First-principles data

Y2SnSe4 (R-3m, no. 166) by diffusion Monte Carlo on cohesion (with LDA's fixed nodes) -> cohesive energy by diffusion Monte Carlo 4.85 eV per atom
BaCaCl4F16 (I-4) by diffusion Monte Carlo on cohesion (with LDA's fixed nodes) -> cohesive energy by diffusion Monte Carlo 2.38 eV per atom
Bi2SnO6 (P312, no. 149) by diffusion Monte Carlo on cohesion (with LDA's fixed nodes) -> cohesive energy by diffusion Monte Carlo 4.07 eV per atom
Li2O (Fm-3m) by diffusion Monte Carlo on cohesion (with LDA's fixed nodes) -> cohesive energy by diffusion Monte Carlo 4.03 eV per atom; vs measured: cohesive energy 279 kcal/mol (298 K)
Rb2KZrSeClF4 (P4mm, no. 99) by diffusion Monte Carlo on cohesion (with LDA's fixed nodes) -> cohesive energy by diffusion Monte Carlo 4.55 eV per atom
KPF6 (R-3) by diffusion Monte Carlo on cohesion (with LDA's fixed nodes) -> cohesive energy by diffusion Monte Carlo 4.26 eV per atom
SrMg2Sb2 (P-3m1, no. 164) by diffusion Monte Carlo on cohesion (with LDA's fixed nodes) -> cohesive energy by diffusion Monte Carlo 2.89 eV per atom
LiB2C5N (Amm2, no. 38) by diffusion Monte Carlo on cohesion (with LDA's fixed nodes) -> cohesive energy by diffusion Monte Carlo 6.64 eV per atom
B3AsO6 (R3, no. 146) by diffusion Monte Carlo on cohesion (with LDA's fixed nodes) -> cohesive energy by diffusion Monte Carlo 6.02 eV per atom
Sb2F7 (P2_1/m, no. 11) by diffusion Monte Carlo on cohesion (with LDA's fixed nodes) -> cohesive energy by diffusion Monte Carlo 3.71 eV per atom
zinc-blende MgSe (F-43m) by diffusion Monte Carlo on cohesion (with LDA's fixed nodes) -> cohesive energy by diffusion Monte Carlo 3.55 eV per atom; vs measured: MgSe (phase not stated): cohesive energy 662 kJ/mol, or 3.43 eV per atom (heats of formation)
Cs4SiTe4 (P-43m, no. 215) by diffusion Monte Carlo on cohesion (with LDA's fixed nodes) -> cohesive energy by diffusion Monte Carlo 2.93 eV per atom
MgBe6C2N2 (R-3m, no. 166) by diffusion Monte Carlo on cohesion (with LDA's fixed nodes) -> cohesive energy by diffusion Monte Carlo 4.93 eV per atom
SO2F2 (Fmm2) by diffusion Monte Carlo on cohesion (with LDA's fixed nodes) -> cohesive energy by diffusion Monte Carlo 3.65 eV per atom
B6As (boron subarsenide) (Cmce, no. 64) by diffusion Monte Carlo on cohesion (with LDA's fixed nodes) -> cohesive energy by diffusion Monte Carlo 5.80 eV per atom
antifluorite beryllium carbide by diffusion Monte Carlo on cohesion (with LDA's fixed nodes) -> cohesive energy by diffusion Monte Carlo 5.06 eV per atom; vs measured: cohesive energy 5.12 eV per atom (cubic, atomization energy from thermochemical data at 298 K)